First-principles data

As2Ga7P2Sb3 (space group I-4m2)
functional: GW (G0W0@HSE06)
calculated Eg (direct): 1.178 eV

AlBPSb (space group P3m1), (0001)-plane biaxial strain: +1%
functional: r²SCAN
calculated band gap: 0.92 eV